formula  symmetry  theory  E_form [eV atom⁻¹]
Cu3Nb2O8  P-1  r2SCAN  -1.89
Ga3Nd  P63/mmc, hexagonal  r2SCAN  -0.63